Computed values

Calculations on HgMg3O4 (space group R-3m) with PBEsol yield a ΔEf of -2.08 eV atom⁻¹.
With optB88-vdW, we obtain for Ga4PSb3 (space group Cm) (-0.8% biaxial strain in the (001) plane) a calculated VBM–CBM gap of 0.00 eV.
With PET-MAD-S 1.6 (machine-learned potential), we obtain for Ga3PdSc2 (space group P3m1) a lowest q = 0 optical phonon frequency ν_opt (minus sign if imaginary) of 109.5 1/cm.
Calculations on Ga4SiGeSe2 (space group I-4) with r2SCAN yield a me* of 0.08 m0.
With PBEsol, we obtain for Sn2Cd2LaBa (space group P-3m1) a density of states within about 0.2 eV of the Fermi energy of 0.503 states/eV per atom, a ħω_p (directional average) of 2.932 eV, a free-carrier plasma energy in the ab plane of 3.487 eV, a Drude plasma frequency for light polarized along c of 1.216 eV, a directionally averaged resistivity–mean free path product of 26.91 10⁻¹⁶ Ω m² and a ρλ figure of merit for basal-plane transport of 19.55 10⁻¹⁶ Ω m².
Calculations on CuHgGaTe3 (space group Cm) with PET-OMAD-S (machine-learned potential) yield a ΔEf of -0.18 eV atom⁻¹.
With PET-MAD-S 1.6 (machine-learned potential), we obtain for PdAgTi4Zr6 (space group I4/mmm) a single-crystal elastic constant C44 of 53.25 GPa, a polycrystalline Poisson's ratio ν (Hill average) of 0.349, a longitudinal acoustic velocity (polycrystalline average) of 4.441 km/s, an aggregate shear-wave velocity VS of 2.138 km/s and a Debye temperature from elastic constants of 263.2 K.
Calculations on WFe2Ni (space group P4/mmm) (at 7.5 GPa) with TASK yield a magnetic moment per atom of 0.53 μ_B/atom.
Calculations on CoRuPd2Si2 (space group P-4m2) with PBEsol (remark: doubtful: the cell and its end members may not have kept one structure) yield an excess enthalpy over a mechanical mixture of P4/nmm CoPdSi and P4/nmm RuPdSi of -5.235 meV atom⁻¹.
With PBEsol, we obtain for Zr2Ti2SiGe (space group Imma) a V/N of 17.4 A^3/atom.
With PBEsol, we obtain for TiSi4C5 (space group Imm2) a lowest q = 0 optical phonon frequency ν_opt (minus sign if imaginary) of 171.5 1/cm.
With HSE06, we obtain for SrBa4O5 (space group I4/m) a calculated VBM–CBM gap of 3.49 eV.
Calculations on AuSbO4 (space group I-4) with r2SCAN yield a me* of 0.49 m0.
Calculations on iron thiogallate (space group C2/m) with PET-OMat-S (machine-learned potential) (remark: doubtful: it includes the strain energy of another functional's geometry) yield a ΔEf of -0.55 eV atom⁻¹.
Calculations on CrMgO2 (space group P4/mmm) with r2SCAN (remark: not the ground state) yield a ΔEf of -2.26 eV atom⁻¹.
Calculations on Be5Se2Te3 (space group I-4m2) (at 12 gigapascals) with PBEsol yield a lowest q = 0 optical phonon frequency ν_opt (minus sign if imaginary) of 68.57 1/cm, a κl,avg (300 K) of 50.02 W m-1 K-1, a lattice thermal conductivity perpendicular to the c axis at room temperature of 58.02 W m-1 K-1 and an isotopically pure lattice thermal conductivity κ_pure at room temperature, averaged over x, y and z of 65.12 W m-1 K-1.
With vdW-DF-cx, we obtain for TaTi3N (space group Pm-3m) a bulk modulus of 191 GPa.
With PBEsol, we obtain for lautite (CuAsS) (space group Pnma) a lowest q = 0 optical phonon frequency ν_opt (minus sign if imaginary) of 43.05 1/cm, a κl,avg (300 K) of 9.322 W m-1 K-1 and an isotopically pure lattice thermal conductivity κ_pure at room temperature, averaged over x, y and z of 9.380 W m-1 K-1.
With r2SCAN, we obtain for In5NAs3Sb (space group R3m) (at 0.5 gigapascals) a lattice constant a of 4.209 Å, a c-axis length of 52.30 Å, a density ρ of 5.802 g cm⁻³, an average nearest-neighbour interatomic distance of 2.513 Å, a minimum distance from As to its nearest neighbors of 2.597 Å and a maximum first-shell bond length around arsenic of 2.662 Å.
Calculations on Al2In3P5 (space group I-4m2) with PBEsol yield a directional harmonic mean hole mass ⟨1/mh*⟩⁻¹ of 0.229 m0, an isotropic shear modulus μ (Hill approximation) of 36.82 GPa, a Hill-averaged Young's modulus of 94.87 GPa, a single-crystal elastic constant C11 of 132.2 GPa and a single-crystal elastic constant C12 of 34.60 GPa.
With r2SCAN, we obtain for FeVB2 (space group Amm2) (at 10 gigapascals) a lattice constant a of 2.903 Å, a b-axis length of 2.958 Å, a c-axis length of 7.707 Å, a density ρ of 6.444 g cm⁻³, an average nearest-neighbour interatomic distance of 1.965 Å and an average distance from the Fe site to its 7 nearest neighbors of 2.177 Å.
With LDA (VWN), we obtain for γ′-GaNi3 a density of states within about 0.2 eV of the Fermi energy of 1.157 states/eV per atom, an average vF of 2.098 10⁵ m/s, a degree of spin polarisation around EF of -19.08 % and a maximum atom-resolved spin moment of 0.170 μ_B.
Calculations on InGa4PAs4 (space group R3m) (+1.5% biaxial strain in the (0001) plane, other dimensions held) with HSE06 yield a calculated smallest valence-to-conduction band gap at the same k-point of 0.764 eV, a strain energy of 5.579 meV atom⁻¹ and a mean in-plane stress (negative in compression) of 2.450 GPa.
With PBEsol, we obtain for Ga2Na2OSe3 (space group C2) (+0.5% strain applied along the [010] axis) a total (electronic + ionic) dielectric constant of 11.2.
With PBEsol, we obtain for PbCd4STe4 (space group R3m) (remark: without LO-TO splitting) a maximum zone-center phonon frequency (no LO-TO splitting) of 253 1/cm.
Calculations on La2OS2 (space group P4/nmm) with r2SCAN+D3(BJ) (remark: without LO-TO splitting) yield a maximum zone-center phonon frequency (no LO-TO splitting) of 504 1/cm.
With PBEsol, we obtain for TaTiBa2O6 (space group P4/mmm) (cell parameters taken from Ba2ZrTaO6) a ρ(300 K) of 37.5 μΩ-cm.
With r2SCAN, we obtain for CdHg5S4Te2 (space group P3m1) a lattice constant a of 4.338 Å, a c-axis length of 21.29 Å, a density ρ of 7.176 g cm⁻³, an average nearest-neighbour interatomic distance of 2.625 Å, a minimum distance from Hg to its nearest neighbors of 2.545 Å and a maximum first-shell bond length around mercury of 2.851 Å.
Calculations on Al2NaS3I (space group Cm) (-1.5% (001) biaxial strain) with DD-r2SCANH yield a calculated VBM–CBM gap of 4.57 eV.
With r2SCAN, we obtain for NaBa4CuC2O10 (space group I-42m) (at 3 GPa) (remark: without LO-TO splitting) a maximum zone-center phonon frequency (no LO-TO splitting) of 1460 1/cm.
Calculations on AgCu2 (space group Cmcm) (cell parameters taken from Cu2In) with r2SCAN yield an EPC constant λ of 0.267 and an electron mean free path λ (300 K) of 18.42 nm.
With PET-OMat-S (machine-learned potential), we obtain for Ir7PdSi4 (space group I-42m) a single-crystal elastic constant C44 of 29.33 GPa, a polycrystalline Poisson's ratio ν (Hill average) of 0.392, a longitudinal acoustic velocity (polycrystalline average) of 4.663 km/s, an aggregate shear-wave velocity VS of 1.964 km/s and a Debye temperature from elastic constants of 267.5 K.